{"formula": "Al₂InSc₄N₇", "sg": "R3̄m", "xc": "r2SCAN+D3(BJ)", "remark": "doubtful: it includes the strain energy of another functional's geometry", "energy of formation [eV/atom]": -1.6}